Compound & Space group & Case & Method & Remark & Energy relative to the Imm2 order [meV/atom] \\
\hline
orthorhombic SbAs & #51 & ordered Pmma structure with 67% unlike-atom pairs & HSE06+D3(BJ) & doubtful: it includes the strain energy of another functional's geometry & 58.70 \\
Cd2SnZn2Te5 & Cm & Cm order with 53% unlike pairs & DFT (r2SCAN) & - & -0.164 \\
orthorhombic Ga5N2P2As & #22 & - & DFT (PBEsol) & doubtful: it relaxed to a cell whose proportions differ from the given one's by over 8% & -3.393 \\
monoclinic TiMoTaC3 & #12 & - & RPA@r2SCAN & - & 3.300 \\
monoclinic Ag3Pd5 & #12 & ordered C2/m structure with 46% unlike-atom pairs & vdW-DF3-opt2 & doubtful: it includes the strain energy of another functional's geometry & -9.026 \\
monoclinic ZrTiAs2Se2 & #12 & - & TPSS & doubtful: it includes the strain energy of another functional's geometry & 1.317 \\
SnPb2STe2 & C2/m & C2/m order & HSE12 & doubtful: it includes the strain energy of another functional's geometry & 5.225 \\
Li2SnTe3 & Cc & - & PBEsol+D3(BJ) & doubtful: it includes the strain energy of another functional's geometry & -2.298 \\
monoclinic Mg5ZrTa3 & #12 & ordered C2/m structure with 43% unlike-atom pairs & hybrid DFT (HSE06) & doubtful: it includes the strain energy of another functional's geometry & -4.628 \\